Calculated properties

The (11-20) surface of Al2BP2As in P3m1 (3.7 Å film) was studied in TM, where its theoretical Eg equals 1.75 eV. The (10-10) surface of hexagonal CaSb (calcium antimonide) in P6_3/mmc, no. 194 (d_slab = 8.2 Å) was studied in LDA, where its theoretical Eg equals 0.00 eV. tetragonal Al2MoO6 (aluminum molybdenum oxide) in P4_2/mnm, no. 136 was studied in MS1, where its theoretical Eg equals 1.25 eV. A thin film exposing the (100) face of TiNi2Al5 intermetallic (around 8 Å in thickness, indices relative to the ordered structure's axes, outermost Al exchanged for Pt) was studied in HSE06, where its theoretical Eg equals 0.00 eV. hexagonal Li3As (lithium arsenide) in P6_3/mmc, no. 194 was studied in evGW0@r2SCAN, where its theoretical Eg equals 1.39 eV. orthorhombic OsRuAl4 intermetallic in Pmc2_1, no. 26 was studied in r2SCAN+rVV10, where its theoretical Eg equals 0.00 eV. monoclinic Sc2Te3 (scandium telluride) in P2_1/m, no. 11 was studied in HSE06, where its theoretical Eg equals 0.94 eV. Within HSE06, the (111) surface of cubic TaH2 (tantalum hydride) in Fm-3m, no. 225 (d_slab = 15.6 Å) is found to have a theoretical Eg of 0.00 eV. Within rVV10, tetragonal CaPt2GaSn intermetallic in P4/nmm, no. 129 is found to have a theoretical Eg of 0.00 eV. Within SG4, a (100)-oriented α-V2O5 surface in Pmmn, no. 59 (d_slab = 7.1 Å) is found to have a theoretical Eg of 2.01 eV. Measurements on bulk V2O5 (Pmmn) find a band gap of 2.2 eV. a (010)-oriented orthorhombic CoPS surface in Pmn2_1, no. 31 (d_slab = 4.4 Å) was studied in HISS, where its theoretical Eg equals 0.59 eV. In experiments on bulk CoPS (pyrite-type derivative, tetragonal), the band gap is 0.4 eV (298 K). The (001) surface of tetragonal HgCd2 intermetallic in I4/mmm, no. 139 (d_slab = 4.3 Å) was studied in LDA, where its theoretical Eg equals 0.00 eV.